DFT results

Within PBEsol+DMFT at 600 K with a fixed double counting, Lu₂Ni₁₂P₇ (No. 174) is found to have a magnetic ions' share of the states at the poorer edge of the gap by DMFT, taken as 0 if there is no gap or a wide band sets it of 0.0 %.
Nb₂Mn₄Si₅ (No. 72) (double counting: fixed, kelvin: 600) was studied in PBEsol+DMFT at 600 K with a fixed double counting, where its magnetic ions' share of the states at the poorer edge of the gap by DMFT, taken as 0 if there is no gap or a wide band sets it equals 0.0 %.
Within PBEsol+DMFT at 600 K with U = 8.5 eV and a fixed double counting, La₃Co₄Ge₄ (No. 139) (u: 8.5, double counting: fixed, kelvin: 600) is found to have a magnetic ions' share of the states at the poorer edge of the gap by DMFT, taken as 0 if there is no gap or a wide band sets it of 0.0 %.
Within PBEsol+DMFT at 600 K with a fixed double counting, ZrMn₆Ge₅Si (No. 187) (double counting: fixed, kelvin: 600) is found to have a magnetic ions' share of the states at the poorer edge of the gap by DMFT, taken as 0 if there is no gap or a wide band sets it of 0.0 %.